compound, functional, shortest bond from adsorbate C to surface Mo [Å], shortest bond from adsorbate H to surface Mo [Å], longest C-H bond length within the adsorbate [Å], C-C bond length within the adsorbate [Å]
C₂H₄ adsorbate on Mo(110), rev-vdW-DF2, 2.19, 2.04, 1.15, 1.51